marcasite FeTe2 (Pnnm), (010) surface, 12.5 Å film; GGA-PBE (remark: doubtful); mean nearest-neighbour (NN) spacing: 2.509 Å; slab thickness between the outermost nuclei: 11.31 Å; smallest interatomic separation: 2.426 Å